Computed values

LDA gives BrClH₆K₄Pd₂ in Imm2, no. 44 (remark: doubtful: it includes the strain energy of another functional's geometry) an energy of mixing from K2PdH3Cl and K2PdH3Br in the Amm2 structure of 0.676 meV/atom.